Simulation summary

When MgCdTe2 (space group I-42d) is calculated with PBEsol, the heat of formation is -0.60 eV per atom.